Calculations on Sc$_2$Si$_4$O$_{11}$ (space group P$\bar{1}$) with r2SCAN yield a formation energy per atom of -3.26 eV/atom.
With r2SCAN, we obtain for Ni$_9$BaP$_5$ (10$\bar{1}$1) (space group P6$_3$/mmc) (NM calculation) a surface energy σ of 1.44 J m⁻².
With r2SCAN+rVV10, we obtain for Rb$_4$NaEr$_2$SeO$_3$F$_9$ (space group R3m) a density of 5.05 g/cm³ and a formation energy with respect to competing phases of 30 meV/atom.
Calculations on K$_5$O$_2$Br$_3$ (space group P4/mmm) with r2SCAN+rVV10 yield a density of 2.61 g/cm³, a formation energy with respect to competing phases of 28 meV/atom and a cohesion energy of 3.13 eV/atom.
Calculations on NbKSe$_2$ (space group P6$_3$/mmc) with HSE06 yield a theoretical E$_{gap}$ of 1.13 eV.
Calculations on GaHg$_2$MgCuTe$_5$ (150) (space group C222$_1$) with r2SCAN+rVV10 (remark: perhaps lowered by a distortion) yield a surface energy σ of 0.38 J m⁻².
Calculations on scandium monoselenide (ScSe) (space group P6$_3$/mmc) (spin-orbit: if heavy) with r2SCAN yield a r2SCAN resistivity of a square wire of width 8 nm at 300 K, including any spin-orbit correction of 32.4 μΩ·cm.
With HSE06, we obtain for Zr$_4$MgN$_6$ (space group C2/m) a theoretical lowest direct bandgap of 1.75 eV, a density of 5.60 g/cm³ and a formation energy with respect to competing phases of 23 meV/atom.
Calculations on Tl3InNb4O8F8 (space group P1) with r2SCAN+rVV10 yield a total magnetic moment per atom of 0.00 μ_B/atom.
Calculations on Ga$_3$Co$_4$Ta (space group I4/mmm) with r2SCAN yield a density of 10.56 g/cm³, a formation energy with respect to competing phases of 15 meV/atom, a cohesion energy of 4.69 eV/atom and a D(E$_F$) of 0.27 per eV per atom.
Calculations on GeSeS (space group I2$_1$2$_1$2$_1$) with r2SCAN+rVV10 yield a shear modulus G of 16 GPa and a tensile modulus of 39 GPa.
With HSE06, we obtain for tungsten oxytetrabromide (WOBr$_4$) (space group I4) a theoretical E$_{gap}$ of 1.95 eV.